Computed values

Crystal & Case & Theory & Remark & Result \\
\hline
bare Cu(111) slab & Ge atom (bonded to 4 N) of intact adsorbed Ge(NMe2)4, coverage 1.14 per nm² & PBEsol ΔSCF on r2SCAN+rVV10 geometries & its lab check passed, but had no case like this; a 3p hole stands in for the 3d one; the hole is probably overscreened in this small cell & Ge 3d5/2 core-level binding energy (CLBE, Fermi-level reference, aligned to one measured peak) 31.61 eV \\
adsorbate-free Ge(100) with buckled Ge-Ge dimers in a p(2×2) arrangement & surface Ge atom (bonded to 3 Ge, and to C of the adsorbate; 0.4 Å below the adsorbate-free surface's top heavy atom) beside the adsorbed product of the step AlMe3 → AlMe2* + Me*, coverage 0.78 per nm² & HSE06 ΔSCF on r2SCAN+rVV10 geometries & its lab check passed, but had no case like this; a 3p hole stands in for the 3d one; the product may have lower forms & Ge 3d5/2 BE (vs. E$_{vac}$ of the adsorbate-free surface, one-point calibration to experiment) 33.89 eV; ΔBE(Ge 3d5/2) vs. the substrate peak 0.07 eV \\